At the MACE-MPA-0 (machine-learned potential) level, the rubidium potassium magnesium oxide RbKMgO$_2$ (I4mm, no. 107) (remark: without LO-TO splitting) shows a highest zone-center phonon frequency of 741 cm-1.
According to r2SCAN+D3(BJ)-ATM, the zinc hafnium oxide ZnHfO$_3$ (R3c, no. 161) (lattice parameters set to ZnGeO$_3$ values) (remark: without LO-TO splitting) has a highest zone-center phonon frequency of 891 cm-1.
According to GGA-PBEsol, intermetallic Co$_2$AlNi$_2$ (C2/m, no. 12) has a lowest optical phonon at the zone centre (negative if imaginary) of 192.7 cm⁻¹.
At the r²SCAN level, LaCuO (P4/nmm) (on the lattice of LaAuO) shows a mean distance to the nearest neighbour of 2.563 Å and a mean distance from the Cu site to its 9 nearest neighbours of 3.239 Å.
According to GGA-PBEsol, the lanthanum scandium selenide LaScSe$_2$ (P4/mmm, no. 123) (lattice parameters set to YScSe$_2$ values) has a density of states within about 0.2 eV of the Fermi level of 0.593 states/eV per atom, a mean Fermi velocity of 6.186 10⁵ m/s, a Drude plasma energy (mean over directions) of 5.833 eV, a Drude plasma energy (in the basal plane) of 5.839 eV, a Drude plasma energy (along c) of 5.821 eV and a resistivity times mean free path, ρλ (mean over directions) of 10.28 10⁻¹⁶ Ω m².
At the HSE level, Hg$_2$AuBSe$_4$ (I-4, no. 82) shows a volume of 23.8 Å³/atom.
At the EV93 level, Rb2Mg3GeP4 (C222) (remark: doubtful) shows a hole mass (harmonic mean over directions) of 1.058 m_e.
At the r²SCAN level, red lead (Pbam, no. 55) (uniaxial strain ∥ [010]: +4.5%, transverse dimensions constant) shows a lowest optical phonon at the zone centre (negative if imaginary) of 28.99 cm⁻¹, a mean electronic relative permittivity of 5.736 and a long-wavelength refractive index (mean over directions) of 2.395. Measurements on unstrained Pb3O4 (minium, P42/mbc) find a refractive index of 2.4 (at 589 nm).